{"formula": "BiCuS", "sg": "Pnma, No. 62", "xc": "r2SCAN", "quadrupole coupling size (Cu) [MHz]": 57.4, "highest NQR line (Cu) [MHz]": 28.8, "field gradient Vzz (S) [×10²¹ V/m²]": 8.93, "field gradient's asymmetry (S)": 0.13, "quadrupole coupling size (S) [MHz]": 15.0, "highest NQR line (S) [MHz]": 7.52}
{"formula": "ZnGa2S4", "sg": "P-42m, No. 111", "xc": "r2SCAN", "quadrupole coupling size (Ga) [MHz]": 2.00, "highest NQR line (Ga) [MHz]": 1.01, "field gradient Vzz (S) [×10²¹ V/m²]": -10.5, "field gradient's asymmetry (S)": 0.48, "quadrupole coupling size (S) [MHz]": 17.6, "highest NQR line (S) [MHz]": 9.15}
{"formula": "C9H22ClNO6", "sg": "P-1, No. 2", "xc": "r²SCAN+rVV10", "quadrupole coupling size (Cl) [MHz]": 7.48, "highest NQR line (Cl) [MHz]": 4.01}
{"formula": "TaNi6Zn", "sg": "P-6m2", "xc": "r2SCAN", "quadrupole coupling size (Zn) [MHz]": 0.501, "highest NQR line (Zn) [MHz]": 0.150}
{"formula": "Cu2TiS3", "sg": "Cmc21", "xc": "r2SCAN", "quadrupole coupling size (Ti) [MHz]": 11.2, "highest NQR line (Ti) [MHz]": 2.17}
{"formula": "Zr6Al2S", "sg": "P21/c", "xc": "r2SCAN", "quadrupole coupling size (S) [MHz]": 1.46, "highest NQR line (S) [MHz]": 0.736}
{"formula": "LaPt2Zn", "sg": "Pmmn, No. 59", "xc": "r2SCAN", "quadrupole coupling size (Zn) [MHz]": 17.4, "highest NQR line (Zn) [MHz]": 5.08}
{"formula": "Sr2CoPoO6", "sg": "P2_1/c, No. 14", "xc": "r²SCAN+U", "quadrupole coupling size (Co) [MHz]": 82.8, "highest NQR line (Co) [MHz]": 17.7, "field gradient Vzz (Po) [×10²¹ V/m²]": -2.03, "field gradient's asymmetry (Po)": 0.71}
{"formula": "Ac(CN2)Cl", "sg": "P2_1/m, No. 11", "xc": "r2SCAN", "quadrupole coupling size (Cl) [MHz]": 3.96, "highest NQR line (Cl) [MHz]": 2.20}
{"formula": "zircon-type ScAsO4", "sg": "I41/amd", "xc": "r2SCAN", "quadrupole coupling size (As) [MHz]": 27.8, "highest NQR line (As) [MHz]": 13.9, "field gradient Vzz (O) [×10²¹ V/m²]": 12.6, "field gradient's asymmetry (O)": 0.22, "quadrupole coupling size (O) [MHz]": 7.83, "highest NQR line (O) [MHz]": 2.33}
{"formula": "Sr2ScInS5", "sg": "Cmc21", "xc": "r2SCAN", "quadrupole coupling size (In) [MHz]": 252, "highest NQR line (In) [MHz]": 40.0}
{"formula": "Ti2MnPdSb2", "sg": "R3m, No. 160", "xc": "r2SCAN", "quadrupole coupling size (Pd) [MHz]": 34.8, "highest NQR line (Pd) [MHz]": 10.4}
{"formula": "Hf6VBi2", "sg": "P-62m", "xc": "r2SCAN", "quadrupole coupling size (Bi) [MHz]": 26.4, "highest NQR line (Bi) [MHz]": 4.39}
{"formula": "Mg2NiSn2", "sg": "I41/amd", "xc": "r2SCAN", "quadrupole coupling size (Ni) [MHz]": 3.90, "highest NQR line (Ni) [MHz]": 1.95, "field gradient Vzz (Sn) [×10²¹ V/m²]": -17.9, "field gradient's asymmetry (Sn)": 0.13}
{"formula": "CaNi2Ge", "sg": "Pmmn, No. 59", "xc": "r2SCAN", "quadrupole coupling size (Ni) [MHz]": 17.2, "highest NQR line (Ni) [MHz]": 8.78, "field gradient Vzz (Ge) [×10²¹ V/m²]": 10.5, "field gradient's asymmetry (Ge)": 0.35, "quadrupole coupling size (Ge) [MHz]": 49.8, "highest NQR line (Ge) [MHz]": 8.21}
{"formula": "RbTiNbO5", "sg": "Pnma, No. 62", "xc": "r2SCAN", "quadrupole coupling size (Ti) [MHz]": 5.55, "highest NQR line (Ti) [MHz]": 1.07, "field gradient Vzz (Nb) [×10²¹ V/m²]": -4.17, "field gradient's asymmetry (Nb)": 0.65, "quadrupole coupling size (Nb) [MHz]": 32.3, "highest NQR line (Nb) [MHz]": 5.19}
{"formula": "CaPt2AlSn", "sg": "P4/nmm, No. 129", "xc": "r2SCAN", "quadrupole coupling size (Al) [MHz]": 2.11, "highest NQR line (Al) [MHz]": 0.634, "field gradient Vzz (Sn) [×10²¹ V/m²]": -7.94, "field gradient's asymmetry (Sn)": 0.00}
{"formula": "CaMgCdF6", "sg": "P42nm", "xc": "r2SCAN", "quadrupole coupling size (Mg) [MHz]": 2.96, "highest NQR line (Mg) [MHz]": 0.855, "field gradient Vzz (Cd) [×10²¹ V/m²]": 5.09, "field gradient's asymmetry (Cd)": 0.04}
{"formula": "Y3CrAl3Ge2", "sg": "P-62m", "xc": "r2SCAN", "quadrupole coupling size (Ge) [MHz]": 38.1, "highest NQR line (Ge) [MHz]": 6.34}
{"formula": "Hf3Ta2Ge3", "sg": "P63/mcm", "xc": "r2SCAN", "quadrupole coupling size (Ta) [MHz]": 1251, "highest NQR line (Ta) [MHz]": 268, "field gradient Vzz (Ge) [×10²¹ V/m²]": 5.99, "field gradient's asymmetry (Ge)": 0.33, "quadrupole coupling size (Ge) [MHz]": 28.4, "highest NQR line (Ge) [MHz]": 4.69}
{"formula": "Tb2InGe2", "sg": "P4/mbm, No. 127", "xc": "r2SCAN", "quadrupole coupling size (Ge) [MHz]": 54.1, "highest NQR line (Ge) [MHz]": 9.00}
{"formula": "C10H8Br2CdI2N2", "sg": "P2_1/c, No. 14", "xc": "r²SCAN+rVV10", "quadrupole coupling size (Br) [MHz]": 573, "highest NQR line (Br) [MHz]": 287}
{"formula": "C14H13BClF2N3O", "sg": "P-1, No. 2", "xc": "r²SCAN+rVV10", "quadrupole coupling size (O) [MHz]": 8.66, "highest NQR line (O) [MHz]": 2.54, "field gradient Vzz (Cl) [×10²¹ V/m²]": 34.5, "field gradient's asymmetry (Cl)": 0.15, "quadrupole coupling size (Cl) [MHz]": 68.1, "highest NQR line (Cl) [MHz]": 34.2}
{"formula": "Hf2MnGa6", "sg": "C2/m, No. 12", "xc": "r2SCAN", "quadrupole coupling size (Mn) [MHz]": 19.4, "highest NQR line (Mn) [MHz]": 5.72}